{"compound": "monoclinic hafnium dioxide", "space_group": "P21/c, #14", "system": "nearest-neighbor Nb(Hf)–V(O) pair, O site surrounded by 4 Hf atoms averaging 2.20 Å away, m_tot(q = +1) = 0 μB, m_tot(q = 0) = 1 μB", "method": "HISS", "remark": "the host also self-traps holes; such values missed their lab check", "emission width at 0 K (hole capture at charge 0) [eV]": 0.51}